First-principles data

zincblende gallium phosphide, W_Ga center, charge state -1 by DFT-r2SCAN → nearest-neighbor W–P distance (4 P atoms) 2.33 Å, spring constant along the W–P axis for each of the 4 nearest P atoms 11.7 eV/Å²